compound  space group  method  n(0)  ε<sub>inf</sub>  real refractive index (589 nm)  long-wavelength Δn  589 nm birefringence  V<sub>d</sub>
ZnRbP<sub>3</sub>O<sub>9</sub>  R32  r²SCAN shifted to the HSE06 gap  1.51  2.28  1.52  0.020  0.021  79